{"compound": "NaCeSe2", "space_group": "R-3m, #166", "method": "DFT-r2SCAN", "volume [Å³ per atom]": 28}